First-principles data

Q: What does r2SCAN give for tetragonal scheelite BiVO₄?
A: The electronic contribution to the dielectric constant from r2SCAN is 6.46.

Q: What does HSE06 give for KSc₂InS₄ (P2/m, No. 10)?
A: The computed smallest valence-to-conduction band separation at the same k-point is 1.62 eV.